| Crystal | Symmetry | Case | Functional | Remark | Result |
|---|---|---|---|---|---|
| WVCN | #25 | - | DFT (PBEsol) | - | near-Fermi-level density of states (DOS, window half-width ≈ 0.2 eV) 0.140 states/eV per atom |
| Sr2ZrTiO6 | P4/mmm | - | PW91 | - | calculated bandgap 1.8 eV |
| GaNO4 | #82 | on the lattice of AlNO4 | SevenNet-l3i5+D3(BJ) (machine-learned potential) | - | K_0 51 GPa |
| ordered GaSe0.875S0.125 | #156 | - | PET-MAD-S 1.6+D3(BJ) (machine-learned potential) | - | K_0 35 GPa |
| ordered Ge0.25Si0.75 | #160 | +1.5% biaxial strain in the (0001) plane | DFT (PBE) | - | calculated minimum direct band gap 0.711 eV |
| AlMg14Sb | #187 | -2.4% biaxial strain in the (10-10) plane | DFT (PBE) | doubtful | near-Fermi-level density of states (DOS, window half-width ≈ 0.4 eV) 0.381 states/eV per atom; strain energy 5.860 meV per atom |
| MnP-type FeP | - | - | r²SCAN+rVV10 | doubtful | near-Fermi-level density of states (DOS, window half-width ≈ 0.2 eV) 0.099 states/eV per atom |
| Mn4BaO8 | #166 | on the lattice of CaMn4O8 | WC | - | calculated bandgap 0.0 eV |